Calculated properties

[ωB97M-V//r²SCAN+rVV10] OH-terminated α-Al2O3(0001) with a bridging-OH coverage of 15.3 per nm², reaction O-H* + Hf(NEt2)4 → O-Hf(NEt2)3* + HNEt2 (first ligand exchange), in-plane supercell area 1.37 nm² (remark: r2SCAN+rVV10 missed its lab check on barriers; a higher saddle may lie on the way): energy barrier measured from the adsorbed state = 0.72 eV, saddle-point energy relative to the separated reactants = -0.60 eV, reverse activation barrier measured from the adsorbed final state = 0.06 eV
[rev-vdW-DF2] (Cr_WV_S) pair in suspended monolayer 2H-WS2: most stable charge state for EF at midgap = 0.00 e